formula & symmetry & case & method & remark & result \\
\hline
In$_{4}$Ga$_{3}$AlN$_{8}$ & P3m1 & -1.5% biaxial strain parallel to (11$\bar{2}$0), zero out-of-plane strain & r2SCAN & - & mean distance to the nearest neighbour 1.991 Å; shortest distance from Ga to its first shell of neighbours 1.911 Å; longest distance from Ga to its first shell of neighbours 2.010 Å \\
CuIn & Pm$\bar{3}$m & - & WC & doubtful & mean Fermi velocity 11.66 10⁵ m/s \\
NaIO$_{2}$F$_{2}$ & Cmcm & +2.4% biaxial strain parallel to (010), zero out-of-plane strain & PBEsol & - & lowest optical phonon at the zone centre (negative if imaginary) 54.39 cm⁻¹; mean electronic relative permittivity 2.692; long-wavelength refractive index (mean over directions) 1.641 \\
HfZrSeS$_{3}$O$_{2}$ & - & nanosheet, -1% in-plane biaxial strain & GLLB-SC & - & mean electron mass 0.88 m_e \\
Ca3SnTi2O9 & Cmmm & - & PBE+U & - & hole mass (harmonic mean over directions) 1.150 m_e \\
La2TiNiO6 & Fm-3m & - & r2SCAN & - & theoretical band gap 2.04 eV \\
damiaoite (PtIn$_{2}$) & - & at p = 1 GPa & SevenNet-0 (machine-learned potential) & without LO-TO splitting & top optical phonon 113 cm-1 \\
ordered AlAs$_{0.5}$P$_{0.5}$ & P3m1 & - & PBE & - & theoretical smallest direct gap 1.847 eV \\
Al$_{7}$CCl$_{12}$ & R$\bar{3}$ & at p = 8 GPa & PBE & - & volume 18.0 Å³/atom \\
Zr3Ge3N8 & R-3m & - & PBE & - & theoretical smallest direct gap 1.498 eV \\
ordered GaSe$_{0.875}$S$_{0.125}$ & Pm & - & r2SCAN+D3(BJ) & - & mean distance from the Ga site to its 4 nearest neighbours 2.438 Å \\
NbP & I4$_{1}$md & - & r2SCAN & - & volume 16.1 Å³/atom \\
NbWS$_{4}$ & - & nanosheet, +2.4% in-plane biaxial strain & PBEsol & - & density of states within about 0.2 eV of the Fermi level 0.400 states/eV per atom; energy relative to the unstrained cell 18.00 meV/atom; mean in-plane stress, positive in tension 3.768 N/m \\
NbWS$_{2}$Se$_{2}$ & - & nanosheet, -1.5% in-plane biaxial strain & RPBE & doubtful & work function 5.63 eV \\
NaZrS$_{2}$ & R3m & - & PBE & - & bulk modulus 60 GPa \\
rock-salt AgCl & Fm-3m & +1.6% biaxial strain in the (111) plane & GFN1-xTB (tight binding) & doubtful & hole mass (harmonic mean over directions) 0.904 m_e \\